First-principles data

tetragonal Sn (space group P4₃2₁2, tetragonal) by BEEF-vdW → onset of strong absorption (10 per μm) 0.716 eV, reflectance at 589 nm 65.85 %, refractive index at 589 nm 3.972, extinction coefficient at 589 nm 4.670, refractive index at 193 nm 0.512, extinction coefficient at 193 nm 2.033 [lab value: Sn (I41/amd): refractive index 1.48 (at 589 nm, reflected light polarization)]
orthorhombic CdF₄H₂ (space group Fddd, orthorhombic) by HSE06 hybrid DFT → onset of strong absorption (10 per μm) 8.047 eV, reflectance at 589 nm 2.599 %, refractive index at 589 nm 1.384, extinction coefficient at 589 nm 0.000, refractive index at 193 nm 1.477, extinction coefficient at 193 nm 0.000
monoclinic BaGeS₄Sr (space group P2₁/m, monoclinic) by HSE06 hybrid DFT → onset of strong absorption (10 per μm) 4.475 eV, reflectance at 589 nm 14.62 %, refractive index at 589 nm 2.238, extinction coefficient at 589 nm 0.000, refractive index at 193 nm 2.811, extinction coefficient at 193 nm 1.197
hexagonal C₃Ca₃Se (space group P-6m2, hexagonal) by MGGAC → onset of strong absorption (10 per μm) 2.517 eV, reflectance at 589 nm 19.46 %, refractive index at 589 nm 2.579, extinction coefficient at 589 nm 0.000, refractive index at 193 nm 2.331, extinction coefficient at 193 nm 1.113
tetragonal silver copper vanadium telluride Ag₂CuVTe₄ (space group P-42m, tetragonal) by GGA-PBEsol → onset of strong absorption (10 per μm) 1.188 eV, reflectance at 589 nm 38.55 %, refractive index at 589 nm 2.793, extinction coefficient at 589 nm 1.948, refractive index at 193 nm 1.927, extinction coefficient at 193 nm 2.037
orthorhombic AlGaGeMgN₄ (space group Ima2, orthorhombic) by HSE06 hybrid DFT → onset of strong absorption (10 per μm) 4.727 eV, reflectance at 589 nm 14.54 %, refractive index at 589 nm 2.232, extinction coefficient at 589 nm 0.014, refractive index at 193 nm 2.633, extinction coefficient at 193 nm 0.450
Cd2HgS3 (space group Imm2) by r2SCAN meta-GGA → onset of strong absorption (10 per μm) 2.518 eV, reflectance at 589 nm 21.19 %, refractive index at 589 nm 2.665, extinction coefficient at 589 nm 0.308, refractive index at 193 nm 2.284, extinction coefficient at 193 nm 1.696
BaYAuTe3 (space group Cmcm) by GGA-PBEsol → onset of strong absorption (10 per μm) 1.992 eV, reflectance at 589 nm 39.20 %, refractive index at 589 nm 4.279, extinction coefficient at 589 nm 0.532, refractive index at 193 nm 1.531, extinction coefficient at 193 nm 1.983
monoclinic ordered NaSbSe₁.₅S₀.₅ (space group Pm, monoclinic) by CAM-B3LYP → onset of strong absorption (10 per μm) 4.350 eV, reflectance at 589 nm 22.32 %, refractive index at 589 nm 2.791, extinction coefficient at 589 nm 0.000, refractive index at 193 nm 3.037, extinction coefficient at 193 nm 3.218
wurtzite BeSe by MS2 → onset of strong absorption (10 per μm) 5.208 eV, reflectance at 589 nm 18.11 %, refractive index at 589 nm 2.482, extinction coefficient at 589 nm 0.000, refractive index at 193 nm 4.118, extinction coefficient at 193 nm 2.637
CaAu2SiS4 (space group I222) by mBJ → onset of strong absorption (10 per μm) 3.477 eV, reflectance at 589 nm 18.10 %, refractive index at 589 nm 2.481, extinction coefficient at 589 nm 0.000, refractive index at 193 nm 2.254, extinction coefficient at 193 nm 1.372
monoclinic GePd₃Si₂Ti₂Zr (space group Cm, monoclinic) by HSE06 hybrid DFT → onset of strong absorption (10 per μm) 1.865 eV, reflectance at 589 nm 56.29 %, refractive index at 589 nm 6.330, extinction coefficient at 589 nm 2.048, refractive index at 193 nm 1.883, extinction coefficient at 193 nm 2.546
AlGaGe2S6 (space group P312) by r2SCAN+D3(BJ) → onset of strong absorption (10 per μm) 2.484 eV, reflectance at 589 nm 27.01 %, refractive index at 589 nm 3.164, extinction coefficient at 589 nm 0.002, refractive index at 193 nm 2.570, extinction coefficient at 193 nm 1.883
monoclinic GeInN₄YZn (space group C2, monoclinic) by r2SCAN meta-GGA → onset of strong absorption (10 per μm) 3.059 eV, reflectance at 589 nm 23.12 %, refractive index at 589 nm 2.849, extinction coefficient at 589 nm 0.093, refractive index at 193 nm 2.132, extinction coefficient at 193 nm 1.649
monoclinic ordered Mg₀.₄Cd₀.₃Hg₀.₃S₀.₂Se₀.₈ (space group Pm, monoclinic) by r2SCAN meta-GGA → onset of strong absorption (10 per μm) 2.421 eV, reflectance at 589 nm 21.81 %, refractive index at 589 nm 2.707, extinction coefficient at 589 nm 0.327, refractive index at 193 nm 2.132, extinction coefficient at 193 nm 1.587
trigonal calcium cadmium oxide Ca₂CdO₃ (space group P-3m1, trigonal) by r2SCAN meta-GGA → onset of strong absorption (10 per μm) 4.096 eV, reflectance at 589 nm 11.85 %, refractive index at 589 nm 2.050, extinction coefficient at 589 nm 0.000, refractive index at 193 nm 2.124, extinction coefficient at 193 nm 0.836
orthorhombic hafnium oxide HfO₂ (space group Pbcn, orthorhombic) by r2SCAN meta-GGA → onset of strong absorption (10 per μm) 5.949 eV, reflectance at 589 nm 12.74 %, refractive index at 589 nm 2.110, extinction coefficient at 589 nm 0.000, refractive index at 193 nm 3.260, extinction coefficient at 193 nm 0.818 [lab value: HfO2 (phase not stated): refractive index 1.95 (infrared)]
monoclinic Ag₂BeSe₂SiTe₂ (space group C2, monoclinic) by r2SCAN meta-GGA → onset of strong absorption (10 per μm) 2.376 eV, reflectance at 589 nm 29.32 %, refractive index at 589 nm 3.355, extinction coefficient at 589 nm 0.138, refractive index at 193 nm 1.931, extinction coefficient at 193 nm 1.950
ilmenite NiTiO3 (space group R-3) by N12-SX → onset of strong absorption (10 per μm) 4.009 eV, reflectance at 589 nm 16.65 %, refractive index at 589 nm 2.379, extinction coefficient at 589 nm 0.000, refractive index at 193 nm 2.334, extinction coefficient at 193 nm 0.952
orthorhombic yttrium silver titanium sulfide YAgTiS₄ (space group Imma, orthorhombic) by r2SCAN meta-GGA → onset of strong absorption (10 per μm) 1.477 eV, reflectance at 589 nm 38.32 %, refractive index at 589 nm 3.307, extinction coefficient at 589 nm 1.701, refractive index at 193 nm 2.071, extinction coefficient at 193 nm 1.211
triclinic Cs₂H₂SSe (space group P-1, triclinic) by PBE0 → onset of strong absorption (10 per μm) 5.263 eV, reflectance at 589 nm 6.618 %, refractive index at 589 nm 1.693, extinction coefficient at 589 nm 0.000, refractive index at 193 nm 1.971, extinction coefficient at 193 nm 0.511
K2Ag2TiS4 (space group P1) by r2SCAN+rVV10 → onset of strong absorption (10 per μm) 2.231 eV, reflectance at 589 nm 22.49 %, refractive index at 589 nm 2.751, extinction coefficient at 589 nm 0.358, refractive index at 193 nm 1.860, extinction coefficient at 193 nm 1.161
monoclinic ISbZn (space group P2₁/m, monoclinic) by PBE0 → onset of strong absorption (10 per μm) 3.028 eV, reflectance at 589 nm 25.62 %, refractive index at 589 nm 3.047, extinction coefficient at 589 nm 0.089, refractive index at 193 nm 1.955, extinction coefficient at 193 nm 2.078
orthorhombic CdCu₂GeS₂Se₂ (space group Fmm2, orthorhombic) by r2SCAN meta-GGA → onset of strong absorption (10 per μm) 1.591 eV, reflectance at 589 nm 27.47 %, refractive index at 589 nm 2.881, extinction coefficient at 589 nm 0.909, refractive index at 193 nm 2.265, extinction coefficient at 193 nm 1.663